Computed values

r²SCAN gives AgRhSnS₄ [Imma] (at 600 K) an upper cut-off frequency enclosing 50% of the integrated spectral thermal conductivity κ(ω) for 100 nm grains of 49 cm⁻¹ and an upper cut-off frequency enclosing 90% of the integrated spectral thermal conductivity κ(ω) for 100 nm grains of 197 cm⁻¹.
r²SCAN predicts that RbPd₂O₃ [R3̄m] (at 600 K) has an upper cut-off frequency enclosing 50% of the integrated spectral thermal conductivity κ(ω) for 100 nm grains of 132 cm⁻¹ and an upper cut-off frequency enclosing 90% of the integrated spectral thermal conductivity κ(ω) for 100 nm grains of 282 cm⁻¹.
r²SCAN predicts that La3AgGeS7 [P63] (at 600 K) has an upper cut-off frequency enclosing 50% of the integrated spectral thermal conductivity κ(ω) for 100 nm grains of 44 cm⁻¹ and an upper cut-off frequency enclosing 90% of the integrated spectral thermal conductivity κ(ω) for 100 nm grains of 97 cm⁻¹.
r²SCAN predicts that CaMg₂F₆ [C2/m] (at 600 K) has an upper cut-off frequency enclosing 50% of the integrated spectral thermal conductivity κ(ω) for 100 nm grains of 93 cm⁻¹ and an upper cut-off frequency enclosing 90% of the integrated spectral thermal conductivity κ(ω) for 100 nm grains of 355 cm⁻¹.
r2SCAN+U gives Bi₂MnF₁₂ [P1] (at 300 K) an upper cut-off frequency enclosing 50% of the integrated spectral thermal conductivity κ(ω) for 100 nm grains of 34 cm⁻¹ and an upper cut-off frequency enclosing 90% of the integrated spectral thermal conductivity κ(ω) for 100 nm grains of 228 cm⁻¹.
r²SCAN gives CaBiGaB₂O₇ [Cmm2] (at 600 K) an upper cut-off frequency enclosing 50% of the integrated spectral thermal conductivity κ(ω) for 100 nm grains of 69 cm⁻¹ and an upper cut-off frequency enclosing 90% of the integrated spectral thermal conductivity κ(ω) for 100 nm grains of 435 cm⁻¹.
r2SCAN+U predicts that Cs₂RbMn₂F₇ [I4/mmm] (at 300 K) has an upper cut-off frequency enclosing 50% of the integrated spectral thermal conductivity κ(ω) for 100 nm grains of 51 cm⁻¹ and an upper cut-off frequency enclosing 90% of the integrated spectral thermal conductivity κ(ω) for 100 nm grains of 242 cm⁻¹.
r²SCAN gives Na₃VOS₃ [Cmc2₁] (at 300 K) an upper cut-off frequency enclosing 50% of the integrated spectral thermal conductivity κ(ω) for 100 nm grains of 48 cm⁻¹ and an upper cut-off frequency enclosing 90% of the integrated spectral thermal conductivity κ(ω) for 100 nm grains of 221 cm⁻¹.
r2SCAN+U+rVV10 gives Mn5O9F [P1] (at 600 K) an upper cut-off frequency enclosing 50% of the integrated spectral thermal conductivity κ(ω) for 100 nm grains of 124 cm⁻¹ and an upper cut-off frequency enclosing 90% of the integrated spectral thermal conductivity κ(ω) for 100 nm grains of 262 cm⁻¹.
r²SCAN predicts that Sr2MnS3 [Pnma] (at 600 K) has an upper cut-off frequency enclosing 50% of the integrated spectral thermal conductivity κ(ω) for 100 nm grains of 54 cm⁻¹ and an upper cut-off frequency enclosing 90% of the integrated spectral thermal conductivity κ(ω) for 100 nm grains of 128 cm⁻¹.
r2SCAN+U predicts that Sr₃MnTiO₇ [I4mm] (at 600 K) has an upper cut-off frequency enclosing 50% of the integrated spectral thermal conductivity κ(ω) for 100 nm grains of 118 cm⁻¹ and an upper cut-off frequency enclosing 90% of the integrated spectral thermal conductivity κ(ω) for 100 nm grains of 394 cm⁻¹.
r²SCAN predicts that Ca₃ZnON₂ [P4/mmm] (at 600 K) has an upper cut-off frequency enclosing 50% of the integrated spectral thermal conductivity κ(ω) for 100 nm grains of 111 cm⁻¹ and an upper cut-off frequency enclosing 90% of the integrated spectral thermal conductivity κ(ω) for 100 nm grains of 336 cm⁻¹.
r2SCAN+rVV10 predicts that NiPS₃ [C2/m] (at 300 K) has an upper cut-off frequency enclosing 50% of the integrated spectral thermal conductivity κ(ω) for 100 nm grains of 74 cm⁻¹ and an upper cut-off frequency enclosing 90% of the integrated spectral thermal conductivity κ(ω) for 100 nm grains of 140 cm⁻¹.
r²SCAN gives SrIr2P2 [P3221] (at 600 K) an upper cut-off frequency enclosing 50% of the integrated spectral thermal conductivity κ(ω) for 100 nm grains of 59 cm⁻¹ and an upper cut-off frequency enclosing 90% of the integrated spectral thermal conductivity κ(ω) for 100 nm grains of 108 cm⁻¹.
r2SCAN+rVV10 gives Ba₃NbP₃O [Pnma] (at 300 K) an upper cut-off frequency enclosing 50% of the integrated spectral thermal conductivity κ(ω) for 100 nm grains of 40 cm⁻¹ and an upper cut-off frequency enclosing 90% of the integrated spectral thermal conductivity κ(ω) for 100 nm grains of 97 cm⁻¹.
r²SCAN gives double perovskite Sr₂YTaO₆ (at 600 K) an upper cut-off frequency enclosing 50% of the integrated spectral thermal conductivity κ(ω) for 100 nm grains of 67 cm⁻¹ and an upper cut-off frequency enclosing 90% of the integrated spectral thermal conductivity κ(ω) for 100 nm grains of 269 cm⁻¹.